{"compound": "β-Si3N4", "system": "N vacancy paired with Al incorporated on the Si sublattice (VN–AlSi), charge +1, spin 1/2, on the N site with 3 Si at a mean 1.73 Å, about Cs symmetry, nucleus: N with 2 Si at 1.72 Å and 1 Al at 1.77 Å, 3.21 Å from the atom with the most spin", "method": "r²SCAN on HSE06 geometries", "remark": "this charge is never the stable one; in a test radical the isotropic part was over 25% off the all-electron value", "¹⁴N Fermi contact hyperfine constant [MHz]": 5.68, "¹⁴N anisotropic hyperfine constant b (A∥ = a + 2b) [MHz]": 1.13}